Simulation summary

We ran r2SCAN meta-GGA on Li2ZnMn3O8 in P213 and found that its D$_{calc}$ is 4.57 g cm⁻³, its formation energy ΔE$_{cp}$ relative to the most competing phases is -26 meV/atom and its cohesive energy E$_{c}$ is 4.76 eV/atom. Experiment gives Li2ZnMn3O8 (ordered spinel) a density of 4.5 g/cm³ (X-ray density).

When trigonal ZnCd$_{4}$S$_{5}$ in P3m1, trigonal is calculated with r2SCAN+rVV10, the D$_{calc}$ is 4.70 g cm⁻³, the formation energy ΔE$_{cp}$ relative to the most competing phases is 23 meV/atom and the cohesive energy E$_{c}$ is 3.04 eV/atom.

We ran r2SCAN meta-GGA on tetragonal Cu$_{3}$FeRa$_{2}$As$_{4}$ in P4$_{2}$/mcm, tetragonal and found that its D$_{calc}$ is 7.47 g cm⁻³, its formation energy ΔE$_{cp}$ relative to the most competing phases is -24 meV/atom, its cohesive energy E$_{c}$ is 3.66 eV/atom and its density of states at the Fermi energy is 0.35 per eV per atom.

We ran r2SCAN meta-GGA on As7PO20 in P1 and found that its D$_{calc}$ is 4.64 g cm⁻³, its formation energy ΔE$_{cp}$ relative to the most competing phases is 59 meV/atom and its cohesive energy E$_{c}$ is 4.15 eV/atom.

When tetragonal dimolybdenum boride in I4/mcm, tetragonal is calculated with r2SCAN meta-GGA, the D$_{calc}$ is 9.24 g cm⁻³, the formation energy ΔE$_{cp}$ relative to the most competing phases is 24 meV/atom, the cohesive energy E$_{c}$ is 6.14 eV/atom and the density of states at the Fermi energy is 0.66 per eV per atom. Measurements on it find a density of 9.31 g/cm³ (CuAl2 type, X-ray density).

We ran r2SCAN+rVV10 on Cu3In3Al2As2Se6 in I-43m and found that its D$_{calc}$ is 5.30 g cm⁻³, its formation energy ΔE$_{cp}$ relative to the most competing phases is 27 meV/atom and its cohesive energy E$_{c}$ is 3.69 eV/atom.

We ran r2SCAN+rVV10 on monoclinic AlLiCs$_{2}$AsP in C2/m, monoclinic and found that its D$_{calc}$ is 4.08 g cm⁻³, its formation energy ΔE$_{cp}$ relative to the most competing phases is 1 meV/atom and its cohesive energy E$_{c}$ is 3.05 eV/atom.

When tetragonal iron monoxide (FeO) in I-4m2, tetragonal is calculated with r2SCAN+U, the D$_{calc}$ is 4.98 g cm⁻³ and the formation energy ΔE$_{cp}$ relative to the most competing phases is 69 meV/atom. When FeO (Fm-3m) is measured, the density is 5.74 g/cm³.

We ran r2SCAN meta-GGA on orthorhombic ZnCu$_{2}$Ir in Cmcm, orthorhombic and found that its D$_{calc}$ is 12.66 g cm⁻³, its formation energy ΔE$_{cp}$ relative to the most competing phases is 56 meV/atom, its cohesive energy E$_{c}$ is 4.15 eV/atom and its density of states at the Fermi energy is 0.45 per eV per atom.

We ran r2SCAN+rVV10 on monoclinic Sn$_{5}$O$_{6}$ in P2$_{1}$/c, monoclinic and found that its D$_{calc}$ is 6.05 g cm⁻³, its formation energy ΔE$_{cp}$ relative to the most competing phases is 38 meV/atom and its cohesive energy E$_{c}$ is 4.69 eV/atom.

When beta-AlGaO$_{3}$ is calculated with r2SCAN meta-GGA, the D$_{calc}$ is 4.89 g cm⁻³, the formation energy ΔE$_{cp}$ relative to the most competing phases is 2 meV/atom and the cohesive energy E$_{c}$ is 5.69 eV/atom.

We ran r2SCAN+rVV10 on orthorhombic diindium trisulfide (In$_{2}$S$_{3}$) in Pbcn, orthorhombic and found that its D$_{calc}$ is 5.06 g cm⁻³, its formation energy ΔE$_{cp}$ relative to the most competing phases is 29 meV/atom and its cohesive energy E$_{c}$ is 3.63 eV/atom. When In2S3 (I41/amd) is measured, the cohesive energy is 3.45 eV per atom (heats of formation). When In2S3 (β, I41/amd) is measured, the density is 4.613 g/cm³ (single crystal).

We ran DFT (PBEsol) on tetragonal W$_{18}$Ta$_{4}$SbP in P4mm, tetragonal and found that its D$_{calc}$ is 17.99 g cm⁻³, its formation energy ΔE$_{cp}$ relative to the most competing phases is 91 meV/atom and its density of states at the Fermi energy is 0.38 per eV per atom.

We ran r2SCAN meta-GGA on cubic WGa$_{2}$N$_{4}$ in Fd-3m, cubic and found that its D$_{calc}$ is 8.36 g cm⁻³, its formation energy ΔE$_{cp}$ relative to the most competing phases is 238 meV/atom and its cohesive energy E$_{c}$ is 5.01 eV/atom.

When rhombohedral Nb$_{5}$Bi$_{2}$Na$_{7}$O$_{21}$ in R3, rhombohedral is calculated with r2SCAN meta-GGA, the D$_{calc}$ is 5.36 g cm⁻³, the formation energy ΔE$_{cp}$ relative to the most competing phases is 24 meV/atom and the cohesive energy E$_{c}$ is 5.27 eV/atom.

We ran r2SCAN+rVV10 on Ca2ThBrF5 in R-3m and found that its D$_{calc}$ is 5.35 g cm⁻³, its formation energy ΔE$_{cp}$ relative to the most competing phases is 106 meV/atom and its cohesive energy E$_{c}$ is 5.52 eV/atom.

We ran r2SCAN meta-GGA on Nb3WIr2Pt6 in Pmm2 and found that its D$_{calc}$ is 18.04 g cm⁻³ and its density of states at the Fermi energy is 0.519 per eV per atom.

We ran r2SCAN meta-GGA on Ruddlesden-Popper Ba2PbO4 in I4/mmm and found that its D$_{calc}$ is 7.29 g cm⁻³, its formation energy ΔE$_{cp}$ relative to the most competing phases is -23 meV/atom and its cohesive energy E$_{c}$ is 4.82 eV/atom. In experiments on it, the density is 7.34 g/cm³ (tetragonal).

We ran r2SCAN meta-GGA on tetragonal VTiO$_{4}$ in P4$_{2}$/m, tetragonal and found that its D$_{calc}$ is 3.64 g cm⁻³, its formation energy ΔE$_{cp}$ relative to the most competing phases is 78 meV/atom and its cohesive energy E$_{c}$ is 6.36 eV/atom.

When HfNbO₄ in C2/m is calculated with r2SCAN meta-GGA, the D$_{calc}$ is 7.64 g cm⁻³, the formation energy ΔE$_{cp}$ relative to the most competing phases is 70 meV/atom and the cohesive energy E$_{c}$ is 7.26 eV/atom.

When monoclinic Cu$_{12}$Bi$_{12}$EuSr$_{11}$S$_{36}$ in Pm, monoclinic is calculated with r2SCAN meta-GGA, the D$_{calc}$ is 5.62 g cm⁻³, the formation energy ΔE$_{cp}$ relative to the most competing phases is 17 meV/atom and the cohesive energy E$_{c}$ is 3.87 eV/atom.

When trigonal Sc$_{6}$K$_{2}$S$_{9}$ in P-31m, trigonal is calculated with r2SCAN meta-GGA, the D$_{calc}$ is 2.76 g cm⁻³, the formation energy ΔE$_{cp}$ relative to the most competing phases is 41 meV/atom, the cohesive energy E$_{c}$ is 5.17 eV/atom and the density of states at the Fermi energy is 0.30 per eV per atom.

We ran r2SCAN meta-GGA on CrZr31O15N33 in P1 and found that its D$_{calc}$ is 5.72 g cm⁻³, its formation energy ΔE$_{cp}$ relative to the most competing phases is 31 meV/atom and its cohesive energy E$_{c}$ is 7.05 eV/atom.

We ran r2SCAN+rVV10 on orthorhombic Bi$_{2}$SeS$_{2}$ in Pnma, orthorhombic and found that its D$_{calc}$ is 7.00 g cm⁻³, its formation energy ΔE$_{cp}$ relative to the most competing phases is 13 meV/atom and its cohesive energy E$_{c}$ is 3.23 eV/atom.

We ran r2SCAN+U on rhombohedral Al$_{3}$FeZn$_{2}$O$_{8}$ in R-3m, rhombohedral and found that its D$_{calc}$ is 4.81 g cm⁻³ and its formation energy ΔE$_{cp}$ relative to the most competing phases is 10 meV/atom.

When tetragonal Ba$_{2}$AsSe in I4$_{1}$/amd, tetragonal is calculated with r2SCAN meta-GGA, the D$_{calc}$ is 4.64 g cm⁻³, the formation energy ΔE$_{cp}$ relative to the most competing phases is 143 meV/atom and the cohesive energy E$_{c}$ is 4.07 eV/atom.

When trigonal Pt$_{2}$Pd$_{4}$AsTe$_{11}$ in P-3m1, trigonal is calculated with r2SCAN meta-GGA, the D$_{calc}$ is 8.58 g cm⁻³, the formation energy ΔE$_{cp}$ relative to the most competing phases is 39 meV/atom, the cohesive energy E$_{c}$ is 3.43 eV/atom and the density of states at the Fermi energy is 0.40 per eV per atom.

When tetragonal Ru$_{2}$YP$_{2}$ in I4/mmm, tetragonal is calculated with r2SCAN meta-GGA, the D$_{calc}$ is 7.54 g cm⁻³, the formation energy ΔE$_{cp}$ relative to the most competing phases is -26 meV/atom, the cohesive energy E$_{c}$ is 5.83 eV/atom and the density of states at the Fermi energy is 0.38 per eV per atom.

We ran r2SCAN+rVV10 on LiAlSiTe4 in I-4 and found that its D$_{calc}$ is 4.45 g cm⁻³, its formation energy ΔE$_{cp}$ relative to the most competing phases is 11 meV/atom and its cohesive energy E$_{c}$ is 3.38 eV/atom.

When orthorhombic Al$_{3}$AsP$_{2}$ in Cmc2$_{1}$, orthorhombic is calculated with r2SCAN meta-GGA, the D$_{calc}$ is 2.83 g cm⁻³, the formation energy ΔE$_{cp}$ relative to the most competing phases is 8 meV/atom and the cohesive energy E$_{c}$ is 4.10 eV/atom.

When cubic Ir$_{8}$Ta$_{9}$Si$_{8}$ in F-43m, cubic (NM calculation) is calculated with r2SCAN meta-GGA, the D$_{calc}$ is 13.23 g cm⁻³, the cohesive energy E$_{c}$ is 7.29 eV/atom and the density of states at the Fermi energy is 0.368 per eV per atom.

We ran r2SCAN meta-GGA on trigonal CuNb$_{4}$Ti$_{20}$Hf$_{8}$C$_{20}$S$_{16}$ in P3m1, trigonal and found that its D$_{calc}$ is 6.39 g cm⁻³, its formation energy ΔE$_{cp}$ relative to the most competing phases is 62 meV/atom, its cohesive energy E$_{c}$ is 6.65 eV/atom and its density of states at the Fermi energy is 0.22 per eV per atom.